PtTi4S8 in C2/m | r2SCAN | states at Fermi level with spin-orbit coupling 0.24 per eV per atom | cohesive energy with spin-orbit coupling 5.00 eV/atom
cubic Zn23Zr6B in Fm-3m | r2SCAN | mean Bader basin volume (Zr) 15.1 Å³ | mean Bader basin volume (Zn) 15.0 Å³ | mean Bader basin volume (B) 16.1 Å³